* Al₉Ir₂Ca (No. 141): r²SCAN real part of the dielectric constant at a wavelength of 633 nm 1.9, imaginary part of the dielectric function at 633 nm 27
* RuLa₂Ba (No. 59): r²SCAN hydrostatic bulk modulus 16.5 GPa
* Co₅Sr₆O₁₅ (No. 5): r2SCAN+U incompressibility 114 GPa
* C32H24N2O2 (P-1): r2SCAN+rVV10 average volume per atom 9.1 Å3/atom